Simulation summary

1. In-Ga-Zn oxide (amorphous, 1:1:4 metal atomic ratio), Zn atom (bonded to 3 O and 1 H; to 4 O without the defect; 1.80 Å from the defect) at an O vacancy holding one H (charge -1; as H on metal; the missing O was bonded to 1 In, 1 Ga and 2 Zn; nearest metals Ga at 1.9 Å, Zn at 2.1 Å, In at 2.4 Å, Zn at 2.6 Å and In at 3.3 Å): r²SCAN (remark: not checked against measurements; a learned potential made the glass; it may ionize in a larger cell; metals trap two of the electrons, and in HSE06 such forms are almost never as stable as charge +1; without the cell's charged background, about 0.2 eV higher per unit of positive charge; with the core hole its sign may differ) Zn 1s BE shift (initial state only) vs. mean Zn BE of the defect-free film 0.68 eV, initial-state contribution to the Zn 1s binding energy shift, referenced to the same atom with no defect present 0.65 eV